Simulation summary

When a Si-on-Y substitution paired with a Si-on-Y substitution (SiY–SiY) in cubic yttrium(III) oxide (Ia-3) (charge +1, spin 1/2, on the Y site with 6 O at a mean 2.28 Å and the Y site with 6 O at a mean 2.28 Å, about C1 symmetry, nucleus: Si with 4 O at 1.66 to 1.69 Å, part of the defect, 3.78 Å from the atom with the most spin) is calculated with DD-PBE0 on HSE06 geometries (remark: this charge is never the stable one; the isotropic part lacks core polarization), the A_iso(²⁹Si) is -22.8 MHz and the ²⁹Si anisotropic hyperfine parameter b (with A∥ = a + 2b) is -0.77 MHz.
When a Ca-on-Ga substitution paired with a P-on-N substitution (CaGa–PN) in wurtzite gallium(III) nitride (P63mc) (total spin moment of 0 μB in the +1 charge state and 1 μB in the 0 charge state, with a metastable structure in the +1 charge state) is calculated with r²SCAN (remark: it has rearranged away from the named sites; one vibration describes it poorly; such values missed their lab check), the effective vibrational quantum ħΩ at charge +1 along the generalized coordinate Q between charge states +1 and 0 is 33 meV and the effective vibrational quantum ħΩ at charge 0 along the generalized coordinate Q between charge states +1 and 0 is 25 meV.
When a Ga atom (neighbours O at 1.82, 1.88, 1.91 and 1.94 Å; nearest metal Zn at 2.89 Å; 2.55 Å from the defect) at interstitial H (charge +1; as a hydroxyl; nearest metals In at 2.5 Å, In at 2.5 Å, Ga at 2.5 Å, Ga at 2.5 Å and In at 2.9 Å) in amorphous In-Ga-Zn oxide (In:Ga:Zn = 2:1:1) is calculated with LAK on r2SCAN geometries (remark: such values missed their lab check; a learned potential made the glass), the C_Q (e²qQ/h) of ⁷¹Ga is -22.3 MHz and the quadrupolar asymmetry is 0.28.
We ran HSE06 ΔSCF on r2SCAN+rVV10 geometries on a surface In atom (bonded to 3 As, and to 2 F of the adsorbate; 2.4 Å below the adsorbate-free surface's top heavy atom) beside reacted ClF3 (split into Cl (on As and In), F (on Ga), F (on In) and F (on Ga and In)) on bare (110) face of In0.5Ga0.5As (surface coverage 0.69 nm⁻²) (remark: its lab check passed, but had no case like this; the alloy is an ordered stand-in; other products may be lower) and found that its EB(In 3d5/2) − EB(substrate In 3d5/2) is 0.25 eV.
When tetragonal zirconium trialuminide (ZrAl3) (I4/mmm) (DO₂₃, (001) plane sheared in [010], with full relaxation of the other stresses) is calculated with PBEsol, the shear force per unit deformed area at 21% shear strain is 13.4 GPa, the shear force per unit deformed area at 24.5% shear strain is 14.2 GPa, the shear force per unit deformed area at 25.4% shear strain is 14.1 GPa, the shear force per unit deformed area at 25.8% shear strain is 7.22 GPa, the shear force per unit deformed area at 26.2% shear strain is 6.50 GPa and the shear force per unit deformed area at 28% shear strain is 4.67 GPa.
We ran PBEsol on rescaled r2SCAN geometries on an isolated 0.44 nm thick (10-10) slab of trigonal ditantalum nitride (Ta2N) (P-3m1) (5 atomic layers, symmetric Ta termination, as-cut d12 = 0.89 Å to the subsurface Ta layer) (remark: this method missed its lab check on elements' work functions) and found that its work function is 4.58 eV.
When the third intermediate (INT3) in the aqueous cleavage of the Si-N bond of SiF3-NHCH3, a cluster model of SiCN, by the OH⁻ anion (3 further explicit waters, etchant at 1 mol/L, associative path; at this point: adduct) is calculated with B3LYP-D4/C-PCM, the silicon–nitrogen separation along the bond to the leaving group is 2.014 Å, the new-bond length d(Si–O) is 1.594 Å and the bond angle between the newly attached and departing groups is 91 deg.
When the recoil ejection of Mo from the surface of O-substituted monolayer MoS2 (2.9 O per nm² on S sites) (Mo given momentum along the outward surface normal, 4 Mo-S and 2 Mo-O bonds to the rest of the surface, Δz = 1.66 Å below the highest atom, 1.40 nm² cell, 0 K) is calculated with r2SCAN+rVV10 on r2SCAN geometries (remark: not checked against measurements), the frozen-geometry removal energy E_rem of neutral Mo is 14.26 eV.
We ran LAK on r2SCAN geometries on an In atom (bonded to 4 O at 2.03 to 2.20 Å) in amorphous In-Ga oxide (In:Ga = 1:1) (defect-free, quenched sample 6) (remark: such values missed their lab check, which had only other elements; a learned potential made the glass; the sign means little, as η is near 1) and found that its ¹¹⁵In NQCC (C_Q) is 198 MHz.
When vanadium (V, which isn't a vacancy) on Al's site in rhombohedral LaAlO3 (R-3c) (net spin 2 μB at charge 0 and 3 μB at charge -1) is calculated with DD-r2SCAN (remark: such values missed their lab check), the PL band width W(0 K) for hole capture by the -1 state is 0.57 eV.
When antipolar Pbca-Hf0.5Zr0.5O2 with 3.12% of the host cations replaced by calcium and 6.25% by tantalum (zero pressure, one Zr15Hf14Ta2CaO64 SQS) is calculated with HSE06 on r2SCAN+rVV10 geometries (remark: not checked against measurements), the shift of the highest occupied level from its position in the polar Pca2_1 phase, using anion alignment is -0.07 eV and the CBM relative to the polar Pca21 phase's CBM, anion-aligned is -0.06 eV.
When a W-on-Hf substitution paired with a vacant O site (WHf–VO) in baddeleyite-type hafnium dioxide (O site with Hf coordination number 3 and average bond distance 2.08 Å, supercell moment 3 μB for charge -1, 2 μB for charge -2) is calculated with HISS (remark: the spin is unsure; such values missed their lab check), the vertical absorption energy for exciting an electron from the defect at charge -2 to the conduction band is 1.96 eV.
When Au on Hf's site in HfZrO4 (Pc) (net spin 1 μB at charge -4 and 0 μB at charge -5, in a metastable form at charge -4) is calculated with r²SCAN (remark: one charge is never the lowest (negative U); it has rearranged away from the named sites; an unsure charge correction; such barriers missed their lab check, and real ones can be far lower), the classical activation energy for electron capture at charge -4, from the CC diagram is 0.08 eV and the nonradiative electron capture barrier in the Marcus approximation, charge state -4 before capture is 0.10 eV.
When the etch step (*O)SiF3 + HF(g) + H2O(g) → *OH + H2O(g) + SiF4(g) (HF breaking the last Si-O back bond, with H2O as the proton's relay) on α-cristobalite SiO2(101) with 4.9 single silanols per nm² (1.63 nm² cell) is calculated with r2SCAN+rVV10 (remark: this method missed its lab check on barriers; a barrierless path may exist; a higher saddle may lie on the way; the saddle covers only a later part of the step; the saddle covers only part of the step), the ΔE‡ relative to the adsorbed reactants is 0.53 eV, the E(TS) − E(separated reactants) is -0.86 eV, the backward activation energy Ea,b (adsorbed products as reference) is 0.31 eV and the overall activation barrier including desorption (largest uphill energy difference from any state to a later one) is 1.40 eV.
When the gas-phase abstraction Rh(MeCp)(chd) + OH → Rh(cyclo[CH2CHCHCHCHCH])(MeCp) + H2O (chd: 1,3-cyclohexadiene) is calculated with ωB97M-V//ωB97X-D3(BJ) (remark: this method missed its lab check on activation energies; part of the path wasn't followed, so the barrier may be higher), the activation enthalpy at 298 K relative to the separated reactants on the doublet surface is -62.8 kJ mol⁻¹.
We ran r2SCAN+rVV10 on the reaction N-H* + As(NMe2)3 → N-As(NMe2)2* + HNMe2 (first ligand exchange) on β-Si3N4(0001) surface with 6.0 NH2/nm² and 6.0 NH/nm² (simulation box cross-sectional area: 1.50 nm2) (remark: this method missed its lab check on barriers; includes a rearrangement after desorption) and found that its largest energy rise from any state to any later state along the reaction coordinate, including product desorption is 1.31 eV.
When a W-on-In substitution paired with a vacant Ga site (WIn–VGa) in monoclinic IGZO (InGaZnO4) (P2/m) (Ga and Zn ordered in rows, charge -1, spin 1/2, on the In site with 6 O at a mean 2.19 Å, about C1 symmetry, nucleus: In with 6 O at 2.13 to 2.31 Å, 3.34 Å from the atom with the most spin) is calculated with r2SCAN on HSE06 geometries (remark: sensitive to the k-mesh; the isotropic part lacks core polarization), the isotropic hyperfine coupling constant a_iso for ¹¹⁵In is 464 MHz and the anisotropic ¹¹⁵In hyperfine interaction constant b (A∥ = a + 2b) is 4.98 MHz.
We ran r²SCAN on an In atom (bonded to 5 O; to 6 O without the defect; 2.22 Å from the defect) at an O vacancy (charge 0; the missing O was bonded to 1 In and 3 Zn; nearest metals Zn at 1.7 Å, Zn at 1.8 Å, In at 2.2 Å, Zn at 2.7 Å and In at 3.0 Å) in amorphous indium-zinc oxide (1:2 In:Zn) (remark: such values missed their lab check, which had only other elements; a learned potential made the glass; it may ionize in a larger cell; includes a lasting rearrangement of the glass) and found that its ¹¹⁵In NQCC (C_Q) is -117 MHz and its quadrupolar asymmetry is 0.36.
When the reaction SiH3CH3* → SiH2CH3* + H* on Ni/Si-terminated NiSi(111) precovered with 1.9 (Cp) per nm² (slab area 1.54 × 10⁻¹⁴ cm² per cell) is calculated with harmonic transition-state theory on rev-vdW-DF2 (remark: this method missed its lab check on clean surfaces' barriers; any barrier to entering the layer is left out), the log10 of the reactive sticking coefficient at 300 °C, neglecting site blocking by the layer is -2.3.
When the Ti-O bond-breaking reaction in wet etching of Ti silicate by aqueous HF (cluster model Ti(OH)3-OSi(OH)3) (3 added explicit waters, c(etchant) = 1 mol/L, via initial addition of the new group to the metal) is calculated with PBE0-D3(BJ)/SMD//B3LYP-D4 (remark: this method missed its lab check; includes the metal's uptake of water; the metal may hold too few waters; forms with a further bridge, which can be much lower, were left out), the ΔG of the product complex vs. separated reactants (25 °C) is 1.0 kJ mol⁻¹.
We ran HISS on a near-interface V_O(H)_2 defect in the Al2O3/4H-SiC(0001) stack (0.8 Å into a-Al2O3 from interface 1, Al2O3/4H-SiC(0001) (Si face)) (remark: one site in one model; the same calculation in HSE06 missed its lab check) and found that its Et − Ev (+2/0), 4H-SiC is 2.17 eV.
When the reaction Ru(hfac)2(CO)2* → Ru(hfac)(CO)2* + hfac* on Ru(0001) precovered with 0.6 hfac per nm² (1.59 nm² cell, hfac: hexafluoroacetylacetonate) is calculated with RPBE//rev-vdW-DF2 (remark: an adsorbed state may be short-lived; DFT didn't follow the whole path; the reactant is unbound in this method, so this means little), the transition-state energy relative to the adsorbed reactant is 0.02 eV.
We ran r²SCAN on a Ga atom (bonded to 4 O; to 5 O without the defect; 2.18 Å from the defect) at an O vacancy with one H 2.5 Å away (charge +1; as H on metal; the missing O was bonded to 3 Ga; the metals nearest to the vacant site are Ga at 1.8 Å, Ga at 2.2 Å, Ga at 2.3 Å, Zn at 2.8 Å and Ga at 3.1 Å) in amorphous indium gallium zinc oxide with an atomic ratio of In:Ga:Zn = 1:4:1 (remark: such values missed their lab check; a learned potential made the glass) and found that its C_Q (e²qQ/h) of ⁷¹Ga is 17.9 MHz and its quadrupolar asymmetry is 0.48.
We ran LAK on r2SCAN geometries on a Ga atom (bonded to 5 O; 3.70 Å from the defect) at interstitial H (charge -1; as H on metal; nearest metals Ga at 1.5 Å, Zn at 2.0 Å, Ga at 3.0 Å, Ga at 3.3 Å and Ga at 3.3 Å) in amorphous gallium-zinc oxide (5:1 Ga:Zn) (remark: such values missed their lab check; a learned potential made the glass; usually not the lowest form at this charge; includes a lasting rearrangement of the glass; the sign means little, as η is near 1) and found that its C_Q (e²qQ/h) of ⁷¹Ga is 8.6 MHz.
When V_O near the SiO2/Ge(001) interface (0.5 Å into the amorphous SiO2 from interface 1, total charge 0, reaction: Si-Ge + H2 → Si-H + H-Ge) is calculated with r2SCAN+rVV10 (remark: one path at one site in one model; an end point may not be fully relaxed; may include a change elsewhere in the stack; more than one step, with one saddle converged; not checked against measurements), the reverse barrier is 1.62 eV.
We ran harmonic transition-state theory on RPBE//rev-vdW-DF2 on the reaction Mo((CH3)3CN)2Cl2* + B* → Mo((CH3)3CN)2Cl* + BCl* on Mo(110) precovered with 24.0 B per nm² (slab area 1.75 × 10⁻¹⁴ cm² per cell) (remark: an adsorbed state may be short-lived; the barrier may be far too high, as the path may not begin at the reactant's lowest pose; the search may have missed a lower arrangement of the layer; may be too fast, as any rise to the separated fragments isn't counted) and found that its log10(kf/s⁻¹) at 200 °C, per site at unit coverages is -0.1, its log10(kf/s⁻¹) at 300 °C, per site at unit coverages is 2.7 and its log10(kf/s⁻¹) at 400 °C, per site at unit coverages is 4.7.
When the etch step (*Ge)2(*GeH)Ge(OH) + H2O(g) + NH3(g) → (*Ge)2Ge(OH)2 + *GeH2 + NH3(g) (H2O breaking the Ge-Ge dimer bond, with NH3 as the proton's relay) on H-terminated Ge(100)-(2×1) (one H per dimer atom) (simulation box with 1.28 nm² in-plane area) is calculated with rev-vdW-DF2//r2SCAN+rVV10 (remark: not checked against measurements), the E(slab with both reactants co-adsorbed) − E(slab) − ΣE(isolated molecules) is -0.96 eV.
We ran RPBE on rescaled r2SCAN geometries on interstitial Cl (Cl_i) in hexagonal hafnium diboride (HfB2) (P6/mmm) (minimum-energy configuration, Cl uptake from Cl2 gas) (remark: not checked against measurements) and found that its energy of solution ΔE_sol (ZPE not included) is 12.14 eV and its zero-point-corrected dissolution energy (zero-point term from r²SCAN) is 12.23 eV.
We ran ωB97M-V/C-PCM//B3LYP-D4 on the breaking of the In-P bond in a cluster model of InP, In(OH)2(H2O)-PH2, on reaction with HF in the aqueous phase (+2 explicit H₂O, c(etchant) = 1 mol/L, metal first coordinates the entering group, alternative to the most favorable path found) (remark: this method missed its lab check; the metal has fewer neighbors than in many solids, so may react far more easily than its film; the metal may hold too few waters; ωB97M-V's barriers on metals are below measured ones) and found that its Δ‡G at 25 °C (greatest increase from the reactants or any preceding local minimum) is 98.4 kJ mol⁻¹.
When a Cu atom occupying a B lattice site in BN (F-43m, no. 216) (charge -1, 1 unpaired electron, no free-carrier scattering, 1e20 defects/cm³) is calculated with r2SCAN + T-matrix and Boltzmann transport (remark: this method missed its lab check on dopants that give free carriers; the defect's scattering is probably a little low; leaves out scattering by the defect's spin or reorientation; rough, as its electronic state depends on the k-points; the force constants are rough), the κL at 200 K is 403 W/(m K), the κL at 400 K is 244 W/(m K) and the κL at 600 K is 216 W/(m K).
When an O atom (bonded to 2 In and 2 Zn; 3.67 Å from the defect) at an O vacancy (charge +2; the missing O was bonded to 1 In and 3 Zn; nearest metals In at 1.9 Å, Zn at 2.2 Å, Zn at 2.6 Å, Zn at 3.0 Å and Zn at 3.3 Å) in amorphous indium-zinc oxide (1:1 In:Zn) is calculated with r²SCAN (remark: such values missed their lab check; a learned potential made the glass; includes a lasting rearrangement of the glass), the ¹⁷O quadrupolar coupling constant C_Q is -3.69 MHz and the quadrupolar asymmetry is 0.47.
When a single Cl adatom on bare rutile TiO2(110) is calculated with HSE06//r2SCAN+rVV10 (remark: the same calculation in r2SCAN+rVV10 missed its lab check on barriers; it may desorb before it hops; the program warned about an electronic state; may depend on the cell and k-mesh; depends on the slab's thickness), the adatom migration barrier for hopping in the second most favourable direction is 0.399 eV.